Q: What does RPBE//rev-vdW-DF2 give for cyclo[C(CH2CH3)(O)CHCHCHCH](ad) → C5H4Et(ad) + O(ad) on nickel (111)?
A: The activation barrier from the adsorbed reactant is 0.44 eV.

Q: What does r2SCAN+rVV10//rev-vdW-DF2 give for the dissociation of adsorbed NH2N into adsorbed NHN and H on Mo(321) (remark: the same calculation in rev-vdW-DF2 missed its lab check)?
A: The activation barrier from the adsorbed reactant is 1.15 eV.

Task: estimate the r2SCAN+rVV10//rev-vdW-DF2 result for the reaction tmeda* → CH3N(CH2)CH2CH2N(CH3)CH3* + H* on Al/Ni-terminated NiAl(110) (tmeda: tetramethylethylenediamine) (remark: the same calculation in rev-vdW-DF2 missed its lab check).
Answer: activation barrier from the adsorbed reactant 1.21 eV and energy of the transition state relative to the gas-phase reactant -0.36 eV

Task: estimate the RPBE//rev-vdW-DF2 result for the reaction Ru(C2H5)Cp(CO)2* → Ru(CH3CH)Cp(CO)2* + H* on Ru(0001).
Answer: activation barrier from the adsorbed reactant 0.46 eV and energy of the transition state relative to the gas-phase reactant 0.12 eV